Calculated properties

We ran HSE06 + SOC on the junction between In0.0625Ga0.9375Sb and In0.3125Al0.6875Sb, coherently strained to (001)-oriented In0.375Al0.625Sb and found that its conduction band offset ΔEc (positive if lower in In0.0625Ga0.9375Sb) is 0.780 eV, its valence band offset ΔEv (positive if lower in In0.3125Al0.6875Sb) is 0.395 eV, its calculated Eg(In0.0625Ga0.9375Sb) is 0.126 eV and its calculated Eg(In0.3125Al0.6875Sb) is 1.30 eV.
We ran HSE06 + SOC on the junction between GaAs and In0.25Al0.0625Ga0.6875As0.8125Sb0.1875, coherently strained to (001)-oriented GaAs and found that its conduction band offset ΔEc (positive if lower in GaAs) is -0.127 eV, its valence band offset ΔEv (positive if lower in In0.25Al0.0625Ga0.6875As0.8125Sb0.1875) is -0.366 eV, its calculated Eg(GaAs) is 1.30 eV and its calculated Eg(In0.25Al0.0625Ga0.6875As0.8125Sb0.1875) is 0.811 eV.